Q: What does r²SCAN+rVV10 give for amorphous Zn0.54Sn0.46O1.46 (remark: a learned potential made the glass; this method failed its lab check; its conductivities tend to be low)?
A: The Allen-Feldman thermal conductivity (100 K) is 0.457 W/(m K), the Allen-Feldman thermal conductivity (150 K) is 0.605 W/(m K), the Allen-Feldman thermal conductivity (200 K) is 0.707 W/(m K), the Allen-Feldman thermal conductivity (250 K) is 0.778 W/(m K), the Allen-Feldman thermal conductivity (400 K) is 0.886 W/(m K) and the Allen-Feldman thermal conductivity (500 K) is 0.918 W/(m K).

Task: estimate the r²SCAN+rVV10 result for amorphous Sn0.47In0.4Ga0.13O1.735 (remark: a learned potential made the glass; this method failed its lab check; its conductivities tend to be low).
Answer: Allen-Feldman thermal conductivity (100 K) 0.450 W/(m K), Allen-Feldman thermal conductivity (150 K) 0.595 W/(m K), Allen-Feldman thermal conductivity (200 K) 0.696 W/(m K), Allen-Feldman thermal conductivity (250 K) 0.766 W/(m K), Allen-Feldman thermal conductivity (400 K) 0.875 W/(m K) and Allen-Feldman thermal conductivity (500 K) 0.908 W/(m K)

Q: What does r²SCAN+rVV10 give for amorphous Sn0.54Hf0.26Si0.12W0.08O2.08 (remark: a learned potential made the glass; this method failed its lab check; its conductivities tend to be low)?
A: The Allen-Feldman thermal conductivity (100 K) is 0.362 W/(m K), the Allen-Feldman thermal conductivity (150 K) is 0.483 W/(m K), the Allen-Feldman thermal conductivity (200 K) is 0.569 W/(m K), the Allen-Feldman thermal conductivity (250 K) is 0.630 W/(m K), the Allen-Feldman thermal conductivity (400 K) is 0.730 W/(m K) and the Allen-Feldman thermal conductivity (500 K) is 0.762 W/(m K).

Task: estimate the r²SCAN+rVV10 result for amorphous Si0.68Al0.19Zr0.13O1.905 (remark: a learned potential made the glass; the cells have voids; this method failed its lab check; its conductivities tend to be low).
Answer: Allen-Feldman thermal conductivity (600 K) 0.997 W/(m K)

Task: estimate the r²SCAN+rVV10 result for amorphous Ta0.51Al0.49O2.01 (remark: a learned potential made the glass; this method failed its lab check; its conductivities tend to be low).
Answer: Allen-Feldman thermal conductivity (100 K) 0.348 W/(m K), Allen-Feldman thermal conductivity (150 K) 0.492 W/(m K), Allen-Feldman thermal conductivity (200 K) 0.599 W/(m K), Allen-Feldman thermal conductivity (250 K) 0.680 W/(m K), Allen-Feldman thermal conductivity (400 K) 0.822 W/(m K) and Allen-Feldman thermal conductivity (500 K) 0.871 W/(m K)

Task: estimate the r²SCAN+rVV10 result for amorphous As50Sb5Se30Sn15 (remark: a learned potential made the glass; this method failed its lab check; its conductivities tend to be low).
Answer: Allen-Feldman thermal conductivity (100 K) 0.159 W/(m K), Allen-Feldman thermal conductivity (150 K) 0.168 W/(m K), Allen-Feldman thermal conductivity (200 K) 0.172 W/(m K), Allen-Feldman thermal conductivity (250 K) 0.174 W/(m K), Allen-Feldman thermal conductivity (400 K) 0.176 W/(m K) and Allen-Feldman thermal conductivity (500 K) 0.177 W/(m K)

Task: estimate the r²SCAN+rVV10 result for amorphous Pb50Bi20Ba10Te20 oxide (remark: a learned potential made the glass; this method failed its lab check; its conductivities tend to be low).
Answer: Allen-Feldman thermal conductivity (600 K) 0.333 W/(m K)

Task: estimate the r²SCAN+rVV10 result for amorphous AlN (remark: a learned potential made the glass; this method failed its lab check; its conductivities tend to be low).
Answer: Allen-Feldman thermal conductivity (600 K) 2.05 W/(m K)

Q: What does r²SCAN+rVV10 give for amorphous Zr0.89Ti0.11O2 (remark: a learned potential made the glass; this method failed its lab check; its conductivities tend to be low)?
A: The Allen-Feldman thermal conductivity (100 K) is 0.501 W/(m K), the Allen-Feldman thermal conductivity (150 K) is 0.725 W/(m K), the Allen-Feldman thermal conductivity (200 K) is 0.885 W/(m K), the Allen-Feldman thermal conductivity (250 K) is 0.997 W/(m K), the Allen-Feldman thermal conductivity (400 K) is 1.17 W/(m K) and the Allen-Feldman thermal conductivity (500 K) is 1.22 W/(m K).

Task: estimate the r²SCAN+rVV10 result for amorphous Sb32Ge25Ga13S30 (remark: a learned potential made the glass; this method failed its lab check; its conductivities tend to be low).
Answer: Allen-Feldman thermal conductivity (100 K) 0.166 W/(m K), Allen-Feldman thermal conductivity (150 K) 0.179 W/(m K), Allen-Feldman thermal conductivity (200 K) 0.185 W/(m K), Allen-Feldman thermal conductivity (250 K) 0.188 W/(m K), Allen-Feldman thermal conductivity (400 K) 0.192 W/(m K) and Allen-Feldman thermal conductivity (500 K) 0.192 W/(m K)

Task: estimate the r²SCAN+rVV10 result for amorphous Al0.61Mg0.31Si0.08O1.385 (remark: a learned potential made the glass; this method failed its lab check; its conductivities tend to be low).
Answer: Allen-Feldman thermal conductivity (100 K) 0.585 W/(m K), Allen-Feldman thermal conductivity (150 K) 0.907 W/(m K), Allen-Feldman thermal conductivity (200 K) 1.14 W/(m K), Allen-Feldman thermal conductivity (250 K) 1.31 W/(m K), Allen-Feldman thermal conductivity (400 K) 1.59 W/(m K) and Allen-Feldman thermal conductivity (500 K) 1.68 W/(m K)

Task: estimate the r²SCAN+rVV10 result for amorphous Hf0.63Zr0.37O2 (remark: a learned potential made the glass; this method failed its lab check; its conductivities tend to be low).
Answer: Allen-Feldman thermal conductivity (600 K) 1.07 W/(m K)